{"formula": "gas-phase negative ion formation via e⁻ + SnH3I → SnH3 + I⁻", "xc": "B2GP-PLYP-D3(BJ)//ωB97X-D3(BJ)", "remark": "not checked against measurements", "thermochemical threshold at 0 K [eV]": -0.11}
{"formula": "gas-phase dissociative electron attachment e⁻ + Te(OMe)2 → Te(OMe) + OCH3⁻", "xc": "ωB97M-V//ωB97X-D3(BJ)", "remark": "not checked against measurements", "thermochemical threshold at 0 K [eV]": 0.83}
{"formula": "dissociative electron attachment to gas-phase Al(O)H yielding AlH⁻ + O", "xc": "CCSD(T)//ωB97X-D3(BJ)", "remark": "not checked against measurements", "thermochemical threshold at 0 K [eV]": 5.01}
{"formula": "gas-phase EI fragmentation pathway SiF2(NCO) + e⁻ → [SiF2]⁺ + NCO + 2e⁻", "xc": "ωB97M-V//ωB97X-D3(BJ)", "remark": "not checked against measurements", "thermochemical threshold at 0 K [eV]": 13.56}
{"formula": "the gas-phase dissociative ionization e⁻ + IF2 → IF⁺ + F + 2 e⁻", "xc": "CCSD(T)//ωB97X-D3(BJ)", "remark": "not checked against measurements", "thermochemical threshold at 0 K [eV]": 12.43}
{"formula": "gas-phase EI fragmentation MoOBr + e⁻ → [MoO]⁺ + Br + 2e⁻", "xc": "CCSD(T)//ωB97X-D3(BJ)", "remark": "not checked against measurements; some of this molecule's thresholds have a large triples correction; a ground state's spin is unsure", "thermochemical threshold at 0 K [eV]": 11.54}
{"formula": "gas-phase dissociative ionization e⁻ + TiMeF → TiF + CH3⁺ + 2 e⁻", "xc": "r2SCAN-D4//ωB97X-D3(BJ)", "remark": "not checked against measurements", "thermochemical threshold at 0 K [eV]": 12.76}
{"formula": "gas-phase ion-pair formation e⁻ + IrCp(CO)(PF3) → IrCp(CO)⁺ + PF3⁻ + e⁻", "xc": "B2GP-PLYP-D3(BJ)//ωB97X-D3(BJ)", "remark": "not checked against measurements", "thermochemical threshold at 0 K [eV]": 10.52}
{"formula": "gas-phase dissociative electron attachment e⁻ + MoCl4(OEt) → MoCl3(OEt) + Cl⁻", "xc": "PBE0-D3(BJ)//ωB97X-D3(BJ)", "remark": "not checked against measurements", "thermochemical threshold at 0 K [eV]": -1.12}
{"formula": "dissociative ionization of gaseous Mn(CO)2 by electron impact to give Mn(CO) + CO⁺ + 2 e⁻", "xc": "ωB97M-V//ωB97X-D3(BJ)", "remark": "not checked against measurements; a ligand is only loosely held, with no true bond", "thermochemical threshold at 0 K [eV]": 14.23}
{"formula": "Br⁻ formation from gaseous POBr2 by electron-induced ion-pair dissociation, leaving POBr⁺", "xc": "r2SCAN-D4//ωB97X-D3(BJ)", "remark": "not checked against measurements", "thermochemical threshold at 0 K [eV]": 8.55}
{"formula": "gas-phase dissociative ionization e⁻ + C2F5CH=CH2 → CF3CF2CHCH⁺ (rearranged) + H + 2 e⁻", "case": "parent molecule: 3,3,4,4,4-pentafluoro-1-butene", "xc": "ωB97M-V//ωB97X-D3(BJ)", "thermochemical threshold at 0 K [eV]": 13.11}
{"formula": "gas-phase dissociative ionization e⁻ + SnH3(iPr) → SnH3 + iPr⁺ + 2 e⁻", "xc": "ωB97M-V//ωB97X-D3(BJ)", "remark": "not checked against measurements", "thermochemical threshold at 0 K [eV]": 9.80}
{"formula": "gas-phase dissociative electron attachment e⁻ + Ru(dmae)2 → Ru(dmae)⁻ + dmae", "case": "dmae: 2-dimethylaminoethoxo", "xc": "ωB97M-V//ωB97X-D3(BJ)", "remark": "not checked against measurements; a ground state's spin is unsure", "thermochemical threshold at 0 K [eV]": 4.73}
{"formula": "gas-phase dissociative electron attachment e⁻ + OMCTS → C7H21O4Si4⁻ (SMILES C[Si]1O[Si](C)(C)O[Si](C)(C)O[Si](C)(C)O1) + CH3", "case": "parent molecule: octamethylcyclotetrasiloxane", "xc": "ωB97M-V//ωB97X-D3(BJ)", "remark": "not checked against measurements", "thermochemical threshold at 0 K [eV]": 2.67}
{"formula": "dissociative electron attachment to gas-phase TeOF4 yielding TeOF3⁻ + F", "xc": "PBE0-D3(BJ)//ωB97X-D3(BJ)", "remark": "not checked against measurements", "thermochemical threshold at 0 K [eV]": -1.62}
{"formula": "gas-phase dissociative ionization e⁻ + MoO2Cl2(NHMe2) → MoO2Cl2⁺ + HNMe2 + 2 e⁻", "xc": "r2SCAN-D4//ωB97X-D3(BJ)", "remark": "not checked against measurements", "thermochemical threshold at 0 K [eV]": 12.29}
{"formula": "dissociative (e,2e) reaction of gas-phase POF leading to neutral PO and the F⁺ ion", "xc": "ωB97M-V//ωB97X-D3(BJ)", "remark": "not checked against measurements", "thermochemical threshold at 0 K [eV]": 23.11}
{"formula": "gas-phase ion-pair formation e⁻ + Hdmpd → (CH3)2CCHCCH2⁺ + CH3⁻ + e⁻", "case": "parent molecule: 2,4-dimethyl-1,3-pentadiene", "xc": "PBE0-D3(BJ)//ωB97X-D3(BJ)", "remark": "not checked against measurements", "thermochemical threshold at 0 K [eV]": 10.22}
{"formula": "gas-phase dissociative electron attachment e⁻ + i-C3F7OCH3 → CH3OC(CF3)2 + F⁻", "case": "parent molecule: heptafluoroisopropyl methyl ether", "xc": "B2GP-PLYP-D3(BJ)//ωB97X-D3(BJ)", "remark": "not checked against measurements", "thermochemical threshold at 0 K [eV]": 1.27}
{"formula": "gas-phase dissociative ionization e⁻ + TiCp2Me → TiCp2⁺ + CH3 + 2 e⁻", "xc": "r2SCAN-D4//ωB97X-D3(BJ)", "remark": "not checked against measurements", "thermochemical threshold at 0 K [eV]": 7.79}
{"formula": "gas-phase dissociative ionization e⁻ + SeMe(CF3) → Se(CF3) + CH3⁺ + 2 e⁻", "xc": "B2GP-PLYP-D3(BJ)//ωB97X-D3(BJ)", "remark": "not checked against measurements", "thermochemical threshold at 0 K [eV]": 12.52}
{"formula": "the gas-phase dissociative ionization e⁻ + SeEtF → SeEt + F⁺ + 2 e⁻", "xc": "PBE0-D3(BJ)//ωB97X-D3(BJ)", "remark": "not checked against measurements", "thermochemical threshold at 0 K [eV]": 20.83}
{"formula": "polar dissociation of an isolated W(C2H4)(CO)4 molecule to W(CO)4⁻ and C2H4⁺ by electron impact", "xc": "ωB97M-V//ωB97X-D3(BJ)", "remark": "not checked against measurements", "thermochemical threshold at 0 K [eV]": 10.15}